Simulation summary

Within DFT-r2SCAN, cubic LaAlO3 (Pm-3m) is found to have an electron band mass of 0.56 m_0.
Within PW91, AgLiF (P2/m, no. 10) (1:1 superlattice) is found to have a calculated bandgap of 0.00 eV.
CoMnLa2Ge2 (P-4m2, no. 115) was studied in BLYP (remark: doubtful: it includes the strain energy of another functional's geometry), where its E_f equals -0.36 eV per atom.
A sheet of InS (two layers, parallel, S over In) was studied in PBE0@PBE, where its E_vac − E_CBM equals 4.14 eV.
A two-dimensional crystal of Sb2Se2Te was studied in DFT-HSE06, where its E_vac − E_CBM equals 4.58 eV.
GaAlAs2 (P3m1, no. 156) (1:1 superlattice) was studied in MACE-MPA-0+D3(BJ) (machine-learned potential), where its volume equals 23.0 Å^3/atom.
A sheet of GeBiSbTe4 was studied in DFT (LDA) (remark: doubtful), where its E_vac − E_CBM equals 5.13 eV.
Within DFT-PBEsol, Al3PSb2 (Imm2, no. 44) (remark: doubtful) is found to have a hole conductivity effective mass (directional harmonic mean) of 0.218 m_0.
InGaSbAs (R3m) was studied in DFT-PBEsol, where its volume equals 28.4 Å^3/atom.
AlBNAs (P3m1) was studied in MACE-MPA-0 (machine-learned potential), where its isotropic shear modulus μ (Hill approximation) equals 67.00 GPa, its Young's modulus (Voigt–Reuss–Hill average) equals 169.1 GPa, its elastic constant C11 equals 202.8 GPa, its elastic constant C12 equals 78.28 GPa, its elastic constant C13 equals 58.14 GPa and its elastic constant C33 equals 275.3 GPa.
Li3PSe2S2 (Fmm2, no. 42) (1:1 superlattice) was studied in DFT-PBE, where its volume equals 21.6 Å^3/atom.
InHgScC2 (P-4m2, no. 115) was studied in MACE-MPA-0 (machine-learned potential), where its volume equals 17.8 Å^3/atom.